First-principles data

Task: estimate the HSE06 hybrid DFT result for a C_Ge-N_Ge pair in Ge (at the measured lattice, charge 0, C3v symmetry, local vibrational mode: the highest of 3, 2-fold degenerate) (remark: the cell may be too small).
Answer: harmonic wavenumber (64-site cell, one k-point) 652 cm-1